Simulation summary

Q: What does r²SCAN + a Boltzmann size-effect model give for Cu2HfIn (Fm-3m, #225) (single-crystalline, (001) top surface, I ∥ [110], specularity parameter p = 0 at all surfaces) (remark: not checked against measurements; its bulk resistivity comes from a calculation that missed its lab check)?
A: The thin-film resistivity at 295 K and 5 nm thickness is 21.6 uOhm cm, the thin-film resistivity at 295 K and 10 nm thickness is 17.5 uOhm cm and the thin-film resistivity at 295 K and 20 nm thickness is 15.1 uOhm cm.

Task: estimate the RPBE result for Co diffusion along the Σ5 (210)[001] symmetric tilt grain boundary in bcc Nb (remark: the same calculation in r2SCAN missed its lab check).
Answer: Q ∥ [001] (incl. any defect formation) 1.16 eV

Q: What does HISS give for a dangling bond on an As atom bonded to one Al, one Ga and one In, near the interface of Al2O3 with As-terminated In0.5Ga0.5As(001) (1.1 Å into the In0.5Ga0.5As from interface 1, the upper As-terminated (001) face of In0.5Ga0.5As against Al2O3, total charge 0, reaction: among the atoms of As• + H2O, a step that breaks O-H and forms As-H) (remark: one path at one site in one model; a more direct path may be much lower; may include a change elsewhere in the stack; not checked against measurements)?
A: The apparent activation energy relative to the separated neutral dangling bond and gas-phase H2O is 0.06 eV.

Task: estimate the HISS result for an O vacancy near the interface of amorphous SiO2 on amorphous InGaZnO4 (5.9 Å into the amorphous SiO2 from interface 2, total charge 0, reaction: Si-Si + H2O → Si-OH + H-Si) (remark: one path at one site in one model; not checked against measurements).
Answer: energy of the initial state with respect to the neutral site plus free H2O -0.17 eV, transition-state energy relative to the isolated neutral site and gas-phase H2O 1.92 eV and EFS relative to neutral site + H2O(g) -0.16 eV

Q: What does LC-ωPBE-D3(BJ)/SMD//B3LYP-D4 with no outer waters give for the aqueous conversion of [Hf(C3H2O4)2(H2O)3] (distorted pentagonal bipyramidal, singlet, ligand bound by 4 carboxyl O) to [Hf(C3H2O4)(C3H3O4)(OH)(H2O)3] (pentagonal bipyramidal, singlet, ligand bound by 3 carboxyl O, protonated at carboxyl O) (balanced by liquid water; ligand, in any protonation state: malonate) (remark: not checked against measurements)?
A: The ΔG⦵ at 25 °C is 15.2 kJ mol⁻¹.

Task: estimate the scalar-relativistic CCSD(T) result for an isolated pair of neutral Na and Tl atoms (lowest electronic state found, relative to the separate atoms) (remark: not checked against measurements; lacks spin-orbit coupling, which matters here).
Answer: interatomic potential at 1.5 Å 15.40 eV, interatomic potential at 1.6 Å 10.70 eV, interatomic potential at 1.8 Å 5.331 eV, interatomic potential at 2 Å 2.552 eV, interatomic potential at 2.2 Å 1.081 eV and interatomic potential at 2.4 Å 0.253 eV

Q: What does RPBE on rescaled r²SCAN geometries give for interstitial Cl in AuAl2 (Fm-3m) (under 1 bar each of HCl and H2, if no compound forms) (remark: not checked against measurements)?
A: The log10 of the chlorine solubility (atoms per host atom) at 100 °C is -49.9, the log10 of the chlorine solubility (atoms per host atom) at 400 °C is -29.3 and the log10 of the chlorine solubility (atoms per host atom) at 800 °C is -19.6.

Task: estimate the LC-ωPBE-D3(BJ)/SMD//B3LYP-D4 with no outer waters result for the aqueous conversion of [NbO(H3SiO4)(OH)2(H2O)2] (distorted octahedral, singlet, ligand bound by 1 O, protonated at O ×3) to [NbO(H3SiO4)(OH)2(H2O)] (trigonal bipyramidal, singlet, ligand bound by 1 O, protonated at O ×3) (balanced by liquid water; ligand, in any protonation state: silicate) (remark: not checked against measurements).
Answer: ΔG⦵ at 25 °C 2.0 kJ mol⁻¹

Q: What does r²SCAN+rVV10//rev-vdW-DF2 give for the reaction MoCp2(NH)* → MoCp(NH)* + (Cp)* on Mo/N-terminated β-Mo2N(001) (remark: the same calculation in rev-vdW-DF2 missed its lab check; the program warned about an electronic state; the barrier may be far too high, as the path may not begin at the reactant's lowest pose)?
A: The transition-state energy relative to the adsorbed reactant is 0.67 eV.

Task: estimate the r²SCAN with semicore states result for a Zn atom (bonded to 4 O at 1.89 to 2.08 Å) in low-density amorphous structure of InGaZnO4 at 4.75 grams per cubic centimetre (defect-free quenched configuration #7) (remark: such values missed their lab check; a learned potential made the glass).
Answer: ⁶⁷Zn quadrupole coupling C_Q (eQV_zz/h) 24.7 MHz

Q: What does r²SCAN+rVV10 give for one CO2 molecule in CH2-bridged OSG (SiCOH) with CH2 at 25% of the bridging sites (modeled as Si32C16O48H32) (at one cell's bottleneck, in a ring of 7 Si and 7 O atoms, centred 2.45 Å from the nearest atom of the undisturbed glass, closest contact O to H 2.58 Å, at the transition state) (remark: the glass is a bond-switching model)?
A: The highest harmonic normal-mode frequency of the gas species with the glass network fixed is 2420 cm⁻¹, the guest harm. vib. freq. (2nd highest, glass fixed) is 1350 cm⁻¹, the 3rd largest harmonic wavenumber of the guest species with the host immobilized is 630 cm⁻¹, the 4th highest harmonic eigenfrequency of the guest with the glass immobilised is 620 cm⁻¹, the 5th highest harmonic eigenfrequency of the guest with the glass immobilised is 230 cm⁻¹ and the 6th highest harmonic eigenfrequency of the guest with the glass immobilised is 190 cm⁻¹.

Task: estimate the ωB97M-V//ωB97X-D3(BJ) result for electron-impact dissociative attachment of TaHF4 gas forming TaHF3 and F⁻ (remark: not checked against measurements).
Answer: minimum energy thermochemically required for the reaction at 0 K 2.68 eV

Q: What does scalar-relativistic LDA give for an isolated neutral Kr–Rh atom pair (vs. Ecm, classical scattering on the repulsive part of V(r), lowest state found) (remark: not checked against measurements)?
A: The momentum-transfer cross section at 100 eV is 4.57 Å², the momentum-transfer cross section at 300 eV is 2.97 Å², the momentum-transfer cross section at 1000 eV is 1.66 Å² and the momentum-transfer cross section at 3000 eV is 0.866 Å².

Task: estimate the r²SCAN ΔSCF on r²SCAN+rVV10 geometries result for a C atom (in CHO2; bonded to H and 2 O) of reacted HCOOH (split into CHO2 (on Si) and H (on Si)) on p(2×2) asymmetric-dimer reconstruction of clean Si(100) (0.85 nm⁻² coverage) (remark: not checked against measurements; other products may be lower; less sure, as electrons probably drifted into a level that the hole pulls down).
Answer: shift in carbon 1s binding energy from that of carbon bonded to H and 2 O in HCOOH vapour -2.72 eV and final-state (screening) part of the C 1s shift (relative to C bonded to H and 2 O in gaseous HCOOH) -3.08 eV

Q: What does DFT (r2SCAN) give for the complex formed by Sb incorporated on the Si sublattice and a H interstitial defect in zincblende Si0.5Ge0.5 (ordered compound, not a random alloy, M_tot(q = +2) = 0 μB, M_tot(q = +1) = 1 μB, q = +1 in a local, not global, energy minimum) (remark: one charge is never the lowest (negative U); the pair isn't bound at some charges; from an extrapolated curve; such barriers missed their lab check, and real ones can be far lower)?
A: The classical barrier for electron capture at charge state +2 (configuration-coordinate diagram) is 0.80 eV.

Task: estimate the B2GP-PLYP-D3(BJ)//ωB97X-D3(BJ) result for the gas-phase dissociative ionization e⁻ + OsOF3 → OsOF2 + F⁺ + 2 e⁻ (remark: not checked against measurements).
Answer: minimum energy thermochemically required for the reaction at 0 K 20.87 eV